Formula  Case  Theory  Shortest C-Ru bond length between adsorbate and surface [Å]
CO adsorbed on bare Ru(0001)  coverage 0.99 per nm², intact  vdW-DF2  1.92